Within rev-vdW-DF2 on r²SCAN+rVV10 geometries, the reaction Si-CH3 + H2O → Si-OH + CH4 of one molecule with one Si-CH3 bond in organosilicate glass (SiCOH) with CH3/Si = 2/3 (Si₂₇C₁₈O₄₅H₅₄ model) (single site chosen for a low-energy transition state: bond length 1.83 Å, Si under attack with 3 O and 1 C neighbors, departing C with 3 H and 1 Si neighbors and angles to the bond of 111°, 111° and 111°) (remark: not checked against measurements; the glass is a bond-switching model) is found to have a relative energy ΔE of the reactant complex (free gas + empty glass = 0) of -0.28 eV.
The reaction Si-CH3 + HCl → Si-Cl + CH4 of one molecule with one Si-CH3 bond in organosilicate glass (SiCOH) with CH3/Si = 1 (Si₂₂C₂₂O₃₃H₆₆ model) (for one representative 1.84 Å Si–C bond, attacked Si coordinated by 3 O and 1 C, leaving C by 3 H and 1 Si, at 111°, 111° and 111° to the breaking bond) was studied in r²SCAN+rVV10 (remark: not checked against measurements; the glass is a bond-switching model), where its relative energy ΔE of the reactant complex (free gas + empty glass = 0) equals -0.49 eV.